DFT results

We ran r2SCAN+rVV10 on a surface Si atom (bonded to 3 N; 0.2 Å below the adsorbate-free surface's top heavy atom) beside reacted BCl3 (split into BCl2 (on N) and Cl (on Si)) on bare (10-10) β-Si3N4 (coverage 0.76 per nm²) (remark: other products may be lower) and found that its minimum bond distance r_min(Si–N) is 1.63 Å and its largest bonded Si–N distance is 1.67 Å.